DFT results

According to r2SCAN+rVV10, intermetallic NiCdGa in Amm2 has an energy of formation of -0.1 eV per atom. At the r²SCAN level, intermetallic ScCuAu3Sn in R3m shows an energy of formation of -0.3 eV per atom. At the GGA-PBEsol level, ordered Mg0.5Zn0.5Te in P-4m2 shows an energy of formation of -0.6 eV per atom. At the HSE06+D3(BJ) level, ordered Sr1.75Ca0.25P in R3m shows an energy of formation of -0.9 eV per atom. According to AM05, intermetallic LaPd2Ga in R-3m has an energy of formation of -0.8 eV per atom. According to HSE, NaAlS2 in P-3m1 (remark: doubtful: it includes the strain energy of another functional's geometry) has an energy of formation of -1.3 eV per atom. At the revTPSS level, Cd2HgSe2Te in Cm (remark: doubtful: it includes the strain energy of another functional's geometry) shows an energy of formation of -0.4 eV per atom. At the PET-OMat-S (machine-learned potential) level, Nb2In in I4/mmm shows an energy of formation of 0.0 eV per atom. At the GGA-PBEsol level, GdGaO3 in R3c shows an energy of formation of -2.7 eV per atom. According to GGA-PBEsol, ordered K0.5Na0.5O3At in R3 has an energy of formation of -1.0 eV per atom. At the TM level, AlNbO4 in I41md shows an energy of formation of -2.9 eV per atom. According to r2SCAN+SOC, In5NP4 in R3m has an energy of formation of -0.2 eV per atom. At the PBEsol+SOC level, Fr2NbSeI5 in I4mm (remark: doubtful: it includes the strain energy of another functional's geometry) shows an energy of formation of -1.1 eV per atom. According to BEEF-vdW, intermetallic Ti2WAu in Ama2 has an energy of formation of -0.1 eV per atom. According to PET-OMAD-S (machine-learned potential), BeCdSn2As4 (beryllium cadmium tin arsenide) in I-4 has an energy of formation of -0.1 eV per atom. At the OFR2 level, intermetallic TiIrCoIn in F-43m shows an energy of formation of -0.5 eV per atom. At the PBEsol+D3(BJ) level, Cs2PbZn2Se3S in Cm (remark: doubtful: it includes the strain energy of another functional's geometry) shows an energy of formation of -0.9 eV per atom. According to mBEEF, Ba2MgSeO6 in Fm-3m has an energy of formation of -2.3 eV per atom. At the MACE-MPA-0 (machine-learned potential) level, intermetallic Ir2CuAl in Fm-3m shows an energy of formation of -0.4 eV per atom. At the GGA-PBEsol level, intermetallic Mn2GaBi3 in P-4m2 shows an energy of formation of 0.3 eV per atom. At the MACE-MPA-0 (machine-learned potential) level, Lu2AuO2 (lutetium gold oxide) in I4/mmm (remark: doubtful: it relaxed to a cell whose proportions differ from the given one's by over 8%) shows an energy of formation of -2.8 eV per atom. According to PET-MAD-S 1.6 (machine-learned potential), ordered BeTe0.5Se0.5 in Cmmm has an energy of formation of -0.6 eV per atom. According to mBEEF, Ca6SnSe2S6 in Fm-3m has an energy of formation of -1.9 eV per atom. According to PBEsol+D3(BJ), ordered Si0.5Ge0.5O2 in I-4m2 has an energy of formation of -2.2 eV per atom. At the PET-MAD-S 1.6+D3(BJ) (machine-learned potential) level, Cs2KLaI6 (cesium potassium lanthanum iodide) in Fm-3m shows an energy of formation of -2.0 eV per atom. At the vdW-DF2 level, Rb3ICl2F6 in C2/m (remark: doubtful: it relaxed to a cell whose proportions differ from the given one's by over 8%) shows an energy of formation of -2.0 eV per atom. At the HSE06+D3(BJ) level, CeOHI in R-3m shows an energy of formation of -2.1 eV per atom. At the DFT-LDA level, WNi4 in I4/m shows an energy of formation of -0.2 eV per atom. At the r²SCAN level, ordered GaTa0.5Nb0.5O4 in P2 shows an energy of formation of -2.6 eV per atom. At the revTPSS level, Ba2SrCaTe4 in P2/m (remark: doubtful: it includes the strain energy of another functional's geometry) shows an energy of formation of -1.8 eV per atom. At the r²SCAN level, Ag2B in P63/mmc shows an energy of formation of 0.8 eV per atom. According to SOGGA, TiVSeTe3 in P3m1 (remark: doubtful: it includes the strain energy of another functional's geometry) has an energy of formation of -0.5 eV per atom.